Computed values

KSnGaF6 in P312 by HSE06 → effective mass of electrons 0.68 m_0
NiBa2SbO6 in Fm-3m, cubic by PBEsol → Hill shear modulus 91.32 GPa, Young's modulus (Voigt–Reuss–Hill average) 228.1 GPa, elastic constant C11 255.8 GPa, elastic constant C12 98.96 GPa, elastic constant C44 101.1 GPa, VRH Poisson's ratio 0.249